Simulation summary

formula & symmetry & case & method & remark & result \\
\hline
chalcopyrite AgGaS2 & I-42d & Ge substituting for S, 1 in 16 & DFT-r2SCAN & - & cell length a 5.745 Å; average bond length at the dopant site (4 nearest neighbors) 2.482 Å; volume change per atom 0.783 % \\
Pt2AgB & P21/m & (110) surface, 12.5 Å film & DFT-r2SCAN & - & nearest-neighbor distance averaged over all atoms 2.295 Å; film thickness t from the outermost nuclear positions 11.32 Å; shortest nearest-neighbor distance 2.036 Å \\
Sc-Ni-Ga compound ScNi2Ga & Fm-3m, #225 & neutral antisite nickel on the scandium sublattice, 32-atom cell, chemical potentials of the pure elements & optPBE-vdW & - & energy of formation 1.6 eV \\
Cu2Co8Ni & C2/m & - & DFT-HSE06 & doubtful: the cell isn't fully relaxed & electronic DOS in a window of about ±0.4 eV centered on the Fermi energy 0.273 states/eV per atom; spin polarization near the Fermi level -20.17 %; largest local magnetic moment (spin contribution) 2.251 Bohr magnetons \\
zirconium titanium nitride Zr5Ti3N8 & Cmm2, #35 & hafnium replacing zirconium (site 1 of 4), site fraction 1/10 & DFT-r2SCAN & - & electronic DOS in a window of about ±0.4 eV centered on the Fermi energy 0.374 states/eV per atom \\
Mg6Pd2Zn & P-3m1 & (11-20) surface, 9.2 Å film & rev-vdW-DF2 & doubtful & electronic DOS in a window of about ±0.2 eV centered on the Fermi energy 0.372 states/eV per atom \\
magnesium cadmium platinum silicide Mg3CdPt6Si2 & R3m, #160 & - & N12 & doubtful: it includes the strain energy of another functional's geometry & mixing energy relative to Mg2Pt3Si and Cd2Pt3Si in the R-3m structure -4.663 meV atom⁻¹ \\
Cd3ZnS3Se & Cm, #8 & copper replacing zinc, site fraction 1/4 & BEEF-vdW & doubtful: the moment doesn't fit the electron count, so bands are partly filled on this k-mesh & calculated largest energy gap near the Fermi level 0.918 eV; calculated occupied-unoccupied gap 0.000 eV \\
vanadium cobalt silicide VCoSi & R-3m, #166 & manganese replacing cobalt (next to 2 Si and 6 V), x_Mn = 12.5% & r²SCAN+rVV10 & doubtful: the moment doesn't fit the electron count, so bands are partly filled on this k-mesh & cell spin magnetic moment 1.255 Bohr magnetons; largest local magnetic moment (spin contribution) 0.374 Bohr magnetons \\
Ag-Zn-In compound Ag3Zn3In & P6_3/m, #176 & - & DFT-PBEsol & - & E_f 0.0 eV/atom \\
Sr-Al compound Sr5Al6 & P-6m2, #187 & lanthanum replacing strontium (14-fold site), site fraction 1/20 & DFT-r2SCAN & - & substitutional energy -0.6 eV \\
barium palladium gold silicide Ba2PdAu6Si & R-3m, #166 & (10-10) facet, 7.6 Å thin film & DFT-r2SCAN & - & nearest-neighbor distance averaged over all atoms 2.666 Å; film thickness t from the outermost nuclear positions 7.188 Å; shortest nearest-neighbor distance 2.400 Å \\
Ba-Ag-Zn compound Ba2AgZn7 & P-4m2, #115 & - & DFT-r2SCAN & doubtful: the k-mesh, or the interpolation on it, may be too coarse & cell length a 4.533 Å; cell length c 10.82 Å \\
Y3AuZn2 & P4/mmm & - & WC & doubtful: it includes the strain energy of another functional's geometry & E_f -0.5 eV/atom \\
In2B5N7 & Cm, #8 & - & DFT-r2SCAN & - & cell length a 14.08 Å; unit-cell edge length b 2.709 Å; cell length c 6.617 Å; conventional unit-cell parameter β 112.4 ° \\
GaPb7S4Te4 & P1, #1 & distant dopant pair & DFT-PBEsol & doubtful: the reference from which the result counts may be unsound & pair interaction energy (negative = attractive) -0.154 eV \\